## YScBrCl2 [C2/m]
r²SCAN+rVV10 results
b-axis hole effective mass: 6.4 mₑ
hole mass 13° off the a-axis: 24 mₑ

## USc₂Ag₂Se₆ [C2/m]
r²SCAN+rVV10 results
b-axis hole effective mass: 4.5 mₑ
mh* at 20° from [101]: 4.6 mₑ
mh* at 18° from [101̄]: 8.6 mₑ

## La₃Se₄O₁₂F [P6₃mc]
r²SCAN results
mh (∥ ab): 26 mₑ
m*h,∥c: 4.5 mₑ

## Ba₂B₄Se₁₃ [P2₁/c]
r²SCAN results
m*h,∥c: 1.7 mₑ
b-axis hole effective mass: 2.9 mₑ
hole effective mass perpendicular to the bc plane: 26 mₑ

## Au₃CuTe₂ [R3̄m]
r²SCAN+rVV10 results
mh (∥ ab): 0.61 mₑ
m*h,∥c: 1.1 mₑ

## Zn₂HgS₃ [Fdd2]
r²SCAN results
a-axis hole mass mh,a: 0.62 mₑ
m*h,∥c: 0.81 mₑ
b-axis hole effective mass: 1.2 mₑ

## C12H8Cl2N4Pd [P21/c]
r²SCAN+rVV10 results
hole mass 7° off the a-axis: 1.6 mₑ
effective mass of holes at 7° to the ab-plane normal: 8.7 mₑ

## AgLaPoS [R3̄m]
r²SCAN+rVV10 results
mh (∥ ab): 0.61 mₑ
m*h,∥c: 2.9 mₑ